First-principles data

Au2TlBi2 (C2/m), (310) surface / r2SCAN+rVV10 / work function: 4.04 eV
Sm3ErO6 (Ia-3) / HSE (remark: 4f levels left out) / calculated band gap: 5.09 eV
Sc5Ge4 (Pnma), (101) surface / GGA-PBEsol / work function: 4.03 eV
B2 ScIr(2 1 1) slab / r²SCAN / work function: 3.50 eV
Li5Bi (R-3m) / r²SCAN / density: 3.47 g/cm³ / energy above competing phases: 67 meV/atom / cohesive energy: 2.05 eV/atom / states at Fermi level: 0.15 per eV per atom
BaPdTeO6 (P312) / HSE06 with spin-orbit coupling / excess of the least direct gap over the band gap by HSE06 with spin-orbit coupling: 0.00 eV / narrowing of HSE06's band gap by spin-orbit coupling: 0.05 eV
In4Sb3P (Pmm2) / HSE06+D3 / net moment: 0.00 μB/atom
Rb3(CO3)2 (Pnnm) / HSE / calculated band gap: 0.00 eV
ScNbN2 (P6_3/mmc), ion: Cu, by: interstitial, directions: 1 / HSE06 (on a learned potential's structures, which DFT didn't relax again where its forces were small, with any size correction from that potential's own relaxations, and in HSE06's lattice) / migration barrier for interstitial Cu along the easiest path, by HSE06: 1.26 eV
Cu2SnBr6 (P2_1/c) / HSE / calculated least direct gap: 1.29 eV
PbY2Te4 (P2/m) / r2SCAN+rVV10 / density: 5.99 g/cm³ / energy above competing phases: 34 meV/atom / cohesive energy: 4.41 eV/atom
Ag2Zn7 (Cmcm) / r²SCAN / bulk modulus: 101 GPa
HfV47N24 (Cm), (021) surface / r²SCAN / surface energy: 2.81 J/m2
CuZn2AlS4(1 0 1) slab (I-42m) / r²SCAN (remark: on (101), next to Cu, S and Zn) / energy of H2's fragments side by side in r2SCAN: -0.32 eV
SrBi2Te4 (R-3m) / r2SCAN+rVV10 / density: 6.74 g/cm³ / energy above competing phases: 39 meV/atom / cohesive energy: 3.17 eV/atom
Zr7TiO8Se8 (R3) / an optimally tuned hybrid with spin-orbit coupling / calculated band gap: 2.52 eV